Calculated properties

At the mTASK level, Ga_{As}^0 (site 2 of 4) in monoclinic InGa5P2As4 [No. 8] (supercell of 36 atoms) (remark: doubtful) shows a net spin magnetisation per cell of 0.000 μB.
According to r2SCAN+SOC, a (010) slab of orthorhombic YSc2PtGa3Ge2 [No. 38] (d_slab = 5.9 Å) (remark: doubtful: it includes the strain energy of another functional's geometry) has a γ_surf of 1.07 J/m^2.
According to r2SCAN-L, Au_{Ni} (site 2 of 2) in hexagonal Ni6InSn [No. 187] (site fraction 1/18) has a density of states within about 0.4 eV of the Fermi energy of 0.971 states/eV per atom.
According to vdW-DF-cx, Pt_{Ir} (site 1 of 2) in tetragonal Zr2MnIr2CuAl2 [No. 115] (site fraction 1/8) has a density of states within about 0.4 eV of the Fermi energy of 0.489 states/eV per atom.
According to r²SCAN, triclinic ScAl5As5Se [No. 1] has a density of states within about 0.4 eV of the Fermi energy of 0.158 states/eV per atom, a polycrystalline shear modulus in the Voigt-Reuss-Hill approximation of 54.14 GPa, an E_Hill of 134.7 GPa, a maximum zone-centre vibrational frequency of the computational cell of 345.2 cm^-1, a mixing energy relative to Sc6As5Se and Al6As5Se in the C2/m structure of 39.43 meV/atom and a VRH Poisson's ratio of 0.244.
At the HISS level, a (100) slab of orthorhombic Rh5Ge2Si [No. 55] (d_slab = 5.4 Å) shows a calculated energy band gap of 0.00 eV.
At the r²SCAN level, orthorhombic manganese tetraboride [No. 58] shows a net magnetic moment μ of 0.14 μB/atom.
According to r²SCAN, neutral vanadium on the Hf site (site 1 of 2) in tetragonal Hf4VC5 [No. 139] (supercell of 50 atoms) has a density of states within about 0.4 eV of the Fermi energy of 0.231 states/eV per atom.
According to rVV10, an ultrathin sheet of monoclinic ZrSSe [No. 10] (number of layers: 4) has a harmonic average of the effective mass of holes over crystal directions of 0.204 m_e.
According to MACE-MPA-0 (machine-learned potential), Ni substituting for Pd in PdBiSe [P213] (1 in 8) has an energy of substitution of 0.42 eV.
According to HSEsol, the (100) surface of ZnTe [Pmmn] (8.6 Å film) has an ionization potential (IP) of 5.96 eV. In experiments on ZnTe (phase not stated), the ionisation energy is 5.76 eV (photothreshold).
According to HISS, Pt_{Al}^0 in rhombohedral Ta2PtAl3 [No. 166] (supercell of 24 atoms) has a density of states within about 0.4 eV of the Fermi energy of 0.401 states/eV per atom.
According to SevenNet-0 (machine-learned potential), a (010) slab of orthorhombic FeCo5 [No. 65] (d_slab = 21.0 Å) has a γ_surf of 2.10 J/m^2.
According to GGA-PBEsol, O_{i}^0 in trigonal WMo2SnS8 [No. 156] (supercell of 36 atoms) has a density of states within about 0.4 eV of the Fermi energy of 0.121 states/eV per atom.
At the mBEEF level, a neutral La-on-Mg antisite in Mg2LaSi2 [I4/mmm] (25-atom cell) shows a density of states within about 0.4 eV of the Fermi energy of 0.424 states/eV per atom.
According to r2SCAN+SOC, La_{i}^0 in cubic La4Rh3 [No. 220] (supercell of 28 atoms) (remark: doubtful: the average over energy may be far from the value at the Fermi level itself, and can even change the other way) has a density of states within about 0.4 eV of the Fermi energy of 0.685 states/eV per atom.
At the SevenNet-0 (machine-learned potential) level, a (010) slab of orthorhombic Mg2ZnO3 [No. 40] (d_slab = 11.9 Å) shows a γ_surf of 0.77 J/m^2.
At the HSE level, Au_{Pt} in cubic PtZn7 [No. 225] (site fraction 1/4) shows a density of states within about 0.4 eV of the Fermi energy of 0.235 states/eV per atom.
According to CAM-B3LYP, orthorhombic BaCaCuN [No. 63] has an atomic volume of 24.2 A^3/atom.
According to SevenNet-l3i5 (machine-learned potential), v_{Ca}^0 in tetragonal ordered Ba0.5Ca0.5TaO3 [No. 123] (40 atoms per supercell, pure elements as reference) has a defect formation enthalpy ΔHf of 0.42 eV.
At the r2SCAN+SOC level, v_{Pt}^0 (site 1 of 4) in tetragonal Pt9ZnIn2 [No. 123] (supercell of 24 atoms) shows a density of states within about 0.4 eV of the Fermi energy of 0.735 states/eV per atom.
According to GGA-PBEsol, v_{O}^0 (next to 2 Sc) in trigonal Ba3Sc2WO9 [No. 164] (30 atoms per supercell, pure elements as reference) (remark: doubtful) has a defect formation enthalpy ΔHf of 5.86 eV.
According to PET-OMat-S (machine-learned potential), tetragonal Pt2NiPdGe2 [No. 115] has an atomic volume of 14.9 A^3/atom.
At the r²SCAN level, v_{Se}^0 (site 2 of 3) in orthorhombic Cd2Zn4S3Se3 [No. 25] (supercell of 24 atoms) shows a calculated width of the largest electronic gap close to EF of 1.524 eV and a calculated ε(lowest unoccupied) − ε(highest occupied) of 1.524 eV.